Ta-site Y in amorphous Ta<sub>50</sub>N<sub>32</sub>O<sub>18</sub> (mean of the per-site values) was studied in r²SCAN (remark: not checked against measurements; a learned potential made the glass; only 2 sites gave a value; sites were chosen for an easy hop of the host's atom), where its defect-pair binding energy with a neighbouring V_Ta (positive: attractive, negative: repulsive) equals 0.44 eV and its vacancy-mechanism activation energy referenced to Ta self-diffusion, ΔE<sub>m</sub> − E<sub>b</sub> with E<sub>b</sub> positive for attraction equals -1.91 eV.
the intermediate in the aqueous cleavage of the Si-C bond of Si(OH)3-CH2SiH3 (a cluster model of SiC or SiCO) by water (6 further explicit waters, in pure water, associative path; at this point: adduct) was studied in B3LYP-D4/C-PCM, where its Si–C_LG distance (LG: leaving group) equals 1.870 angstrom.
nitrogen substituting for oxygen near the interface of amorphous HfO<sub>2</sub> on amorphous InGaZn<sub>4</sub>O<sub>7</sub> (4.0 Å from interface 2 in a-InGaZn<sub>4</sub>O<sub>7</sub>, coordinated by 1 Ga and 2 Zn) was studied in HSE (remark: one site in one model), where its spin-only total magnetic moment of the supercell, charge state +5 equals 0.00 μ_B, its shortest bond length of the N atom, to O, charge state +5 equals 1.198 angstrom and its IAO atomic charge of N for the defect in charge state +5 equals 0.37 e.
An O atom (bonded to 2 In and 2 Ga; 3.68 Å from the defect) at an O vacancy with one H 2.9 Å away (charge -1; as H on metal; the missing O was bonded to 3 In and 1 Zn; the metals nearest to the vacant site are In at 1.9 Å, In at 2.1 Å, Zn at 2.2 Å, In at 2.2 Å and In at 3.6 Å) in amorphous In-Ga-Zn oxide (In:Ga:Zn = 4:1:1) was studied in HSE06 on r2SCAN geometries (remark: such values missed their lab check; a learned potential made the glass; it may ionize in a larger cell; metals trap two of the electrons, and in HSE06 such forms are almost never as stable as charge +1), where its C_Q (e²qQ/h) of ¹⁷O equals -2.36 MHz.
The complex formed by aluminum substituting for zirconium and tantalum substituting for zirconium in baddeleyite (ZrO<sub>2</sub>) (charge +1, spin 1/2, about C1 symmetry, nucleus: O with 3 Zr at 2.04 to 2.19 Å, 2.78 Å from the atom with the most spin) was studied in r2SCAN on HSE06 geometries (remark: a lower, rearranged state exists; in a test radical the isotropic part was over 25% off the all-electron value), where its isotropic hyperfine interaction with the oxygen-17 nucleus equals -10.7 MHz and its anisotropic part b of the ¹⁷O hyperfine interaction (A∥ = a<sub>iso</sub> + 2b) equals -8.96 MHz.
Within r2SCAN on HSE06 geometries, the complex formed by carbon substituting for boron and a hydrogen interstitial in zinc-blende BN (charge +1, spin 1/2, about C3v symmetry, nucleus: C with 1 H at 1.27 Å and 3 N at 1.44 Å, part of the defect and with the most spin) (remark: in a test radical the isotropic part was over 25% off the all-electron value) is found to have a ¹³C Fermi contact term a of 179 MHz and a b(¹³C) (where A∥ = a + 2b) of 75.3 MHz.
Sb on N's site in wurtzite AlN (P63mc) (net spin 0 μB at charge 0 and 1 μB at charge -1) was studied in DD-r2SCAN (remark: from an extrapolated curve; such barriers missed their lab check, and real ones can be far lower), where its activation barrier for capture of an electron at charge 0, Marcus model equals 0.10 eV.
Within transition-state theory on r2SCAN+rVV10, the reaction O-H* + GaMe3 → O-GaMe2* + CH4 (first ligand exchange) on (0001) surface of α-Al<sub>2</sub>O<sub>3</sub>, hydroxylated with 5.1 terminal and 5.1 bridging OH per nm² (1.37 nm² surface cell) (remark: this method missed its lab check on barriers) is found to have a decadic logarithm of the rate of passage over the barrier (s⁻¹ per empty site) starting from gas at 1 Torr and 100 °C of 2.8, a decadic logarithm of the rate of passage over the barrier (s⁻¹ per empty site) starting from gas at 1 Torr and 200 °C of 2.0, a decadic logarithm of the rate of passage over the barrier (s⁻¹ per empty site) starting from gas at 1 Torr and 300 °C of 1.5, a decadic logarithm of the rate of passage over the barrier (s⁻¹ per empty site) starting from gas at 1 Torr and 400 °C of 1.2, a log10 surface reaction rate constant (s⁻¹, from the adsorbed state, 100 °C) of 3.6 and a log10 surface reaction rate constant (s⁻¹, from the adsorbed state, 200 °C) of 5.4.
An In atom (bonded to 5 O; 3.53 Å from the defect) at an O vacancy holding one H (charge -1; as H on metal; the missing O was bonded to 2 In and 1 Zn; nearest metals In at 1.8 Å, In at 1.9 Å, Zn at 2.2 Å, Ga at 3.3 Å and Zn at 3.5 Å) in InGaZnO<sub>4</sub> quenched into the amorphous state at 3 K ps⁻¹ was studied in r²SCAN (remark: not checked against measurements; a learned potential made the glass; it may ionize in a larger cell; metals trap two of the electrons, and in HSE06 such forms are almost never as stable as charge +1; without the cell's charged background, about 0.2 eV higher per unit of positive charge; with the core hole its sign may differ), where its In 1s binding energy shift in the initial-state approximation, relative to the In mean in the pristine film equals -0.12 eV and its initial-state indium 1s core-electron binding energy minus that of the same atom without the defect equals -0.10 eV.
Within PBEsol on HSE06 geometries, the complex formed by scandium substituting for hafnium and a missing oxygen atom in HfO<sub>2</sub> (Pca2<sub>1</sub>) (charge +2, spin 1/2, on the O site with 3 Hf at a mean 2.10 Å, about C1 symmetry, nucleus: O with 3 Hf at 2.03 to 2.26 Å, 2.54 Å from the atom with the most spin) (remark: the electron may be partly the host's own) is found to have an isotropic hyperfine interaction with the oxygen-17 nucleus of -10.9 MHz, an anisotropic part b of the ¹⁷O hyperfine interaction (A∥ = a<sub>iso</sub> + 2b) of -24.3 MHz and a ∫(ρ↑ − ρ↓) dV over the atom's Voronoi cell of 0.156 electrons.
Gold impurity atoms dissolved in NbN (P-6m2) (rich limits from the elemental reference phases or the onset of spontaneous vacancy formation, neglecting secondary compound phases) was studied in RPBE on r2SCAN geometries (remark: the same calculation in r2SCAN missed its lab check), where its equilibrium activation energy for diffusion by the Nb vacancy mechanism, relative to its most stable site (Nb-rich limit) equals 5.22 eV and its equilibrium activation energy for diffusion by the Nb vacancy mechanism, relative to its most stable site (N-rich limit) equals 3.31 eV.
Within r2SCAN-D4/SMD//B3LYP-D4, H<sub>3</sub>O⁺-assisted hydrolysis of the Ge–N bond of GeF<sub>3</sub>-NH<sub>2</sub> (a model cluster for the oxidized germanium nitride surface) in water (3 additional explicit water molecules, 1 M etchant, associative mechanism) (remark: this method missed its lab check) is found to have a free energy of the pre-reaction complex with respect to the isolated reactants at 25 °C of 29.9 kJ mol⁻¹, a relative Gibbs energy of TS1 (Ge-O formation, 25 °C, separated reactants taken as zero) of 32.4 kJ mol⁻¹, a ΔG of the first intermediate (adduct) vs. separated reactants at 25 °C of 5.7 kJ mol⁻¹, a Gibbs free energy change from the separated reactants to the second intermediate, an adduct, at 25 °C of -33.4 kJ mol⁻¹, a G<sub>rel</sub> of the 3rd TS (Ge-O bond-forming step, T = 25 °C, zero at separated reactants) of -18.9 kJ mol⁻¹ and a Gibbs free energy of the third intermediate (adduct) relative to the separated reactants at 25 °C of -77.5 kJ mol⁻¹.
A Ga atom (bonded to 4 O; 2.87 Å from the defect) at an O vacancy holding one H (charge -1; as H on metal; the missing O was bonded to 3 Ga; nearest metals Ga at 1.6 Å, In at 2.2 Å, Ga at 2.3 Å, Ga at 2.9 Å and Ga at 3.4 Å) in amorphous In-Ga oxide (In:Ga = 1:2) was studied in HSE06 on r2SCAN geometries (remark: such values missed their lab check; a learned potential made the glass; metals trap two of the electrons, and in HSE06 such forms are almost never as stable as charge +1; the sign means little, as η is near 1), where its ⁷¹Ga quadrupole coupling C_Q (eQV_zz/h) equals -15.4 MHz.
Within CCSD(T) with measured sublimation enthalpies, the reaction MoO2I2(g) + 4 CH3OH(g) → Mo(s) + 4 HCHO(g) + 2 H2(g) + I2(g) + 2 H2O(g) is found to have a change in enthalpy on reaction, ΔH, at 298 K of 3.53 eV.
Within GGA-PBEsol, perovskite-type BaZrO<sub>3</sub> with 1 Mg on the Zr sublattice and 1 vacancy on the O sublattice per 8 formula units (most stable configuration found, fully relaxed, monoclinic Cm, pseudocubic a ≤ b ≤ c) (remark: not checked against measurements) is found to have an a of 4.162 angstrom, a cell parameter along the b axis of 4.162 angstrom, a c-axis length of 4.176 angstrom, a volume per formula unit of 72.34 Å3, a mean interoctahedral B–X–B bond angle of 170.6 ° and a max. cell-angle deviation from 90° of 0.1 °.
Within DD-PBE0 on HSE06 geometries, molybdenum substituting for titanium in rutile TiO<sub>2</sub> (P4<sub>2</sub>/mnm) (charge +1, spin 1/2, about Cs symmetry, nucleus: Mo with 6 O at 1.79 to 2.09 Å, part of the defect and with the most spin) (remark: its structure isn't quite that of the measured centre) is found to have a ∫(ρ↑ − ρ↓) dV over the atom's Voronoi cell of 0.749 electrons.